Computed values

## Y5MgAg4 (space group P4/mmm)
DFT (r2SCAN) results
resistivity rise at 300 K: 0.35 % per K
resistivity at 77 K: 6.0 μΩ cm
resistivity of 8nm wire along best of three axes at 300 K: 37 μΩ cm
current weighted mean free path at 300 K: 5.2 nm
Drude lifetime at 300 K: 9.6 fs
electronic thermal conductivity by Wiedemann Franz at 300 K: 25 W/(m K)

## intermetallic BaMg2InGa (space group I4mm, #107)
DFT (r2SCAN) results
resistivity rise at 300 K: 0.35 % per K
resistivity at 77 K: 3.4 μΩ cm
resistivity of 8nm wire along best of three axes at 300 K: 27 μΩ cm
current weighted mean free path at 300 K: 10 nm
Drude lifetime at 300 K: 13 fs
electronic thermal conductivity by Wiedemann Franz at 300 K: 40 W/(m K)

## tetragonal CuZr2
DFT (r2SCAN) results
resistivity rise at 300 K: 0.35 % per K
resistivity at 77 K: 6.8 μΩ cm
resistivity of 8nm wire along best of three axes at 300 K: 49 μΩ cm
current weighted mean free path at 300 K: 5.7 nm
Drude lifetime at 300 K: 9.7 fs
electronic thermal conductivity by Wiedemann Franz at 300 K: 21 W/(m K)

## intermetallic LaMg2AuSn (space group I4mm, #107)
DFT (r2SCAN) results
resistivity rise at 300 K: 0.35 % per K
resistivity at 77 K: 5.9 μΩ cm
resistivity of 8nm wire along best of three axes at 300 K: 36 μΩ cm
current weighted mean free path at 300 K: 8.3 nm
Drude lifetime at 300 K: 14 fs
electronic thermal conductivity by Wiedemann Franz at 300 K: 25 W/(m K)

## Co2Si-type dinickel germanide
DFT (r2SCAN) results
resistivity rise at 300 K: 0.36 % per K
resistivity at 77 K: 3.8 μΩ cm
resistivity of 8nm wire along best of three axes at 300 K: 34 μΩ cm
current weighted mean free path at 300 K: 6.4 nm
Drude lifetime at 300 K: 13 fs
electronic thermal conductivity by Wiedemann Franz at 300 K: 33 W/(m K)

## calcium platinum aluminum germanide Ca3PtAl3Ge2 (space group P-62m, #189)
DFT (r2SCAN) results
resistivity rise at 300 K: 0.38 % per K
resistivity at 77 K: 3.7 μΩ cm
resistivity of 8nm wire along best of three axes at 300 K: 53 μΩ cm
current weighted mean free path at 300 K: 10 nm
Drude lifetime at 300 K: 15 fs
electronic thermal conductivity by Wiedemann Franz at 300 K: 24 W/(m K)

## half-Heusler SnAuMg (space group F-43m, #216)
PBEsol + SOC results
resistivity rise at 300 K: 0.35 % per K
resistivity at 77 K: 1.5 μΩ cm
resistivity of 8nm wire along best of three axes at 300 K: 21 μΩ cm
current weighted mean free path at 300 K: 16 nm
Drude lifetime at 300 K: 15 fs
electronic thermal conductivity by Wiedemann Franz at 300 K: 87 W/(m K)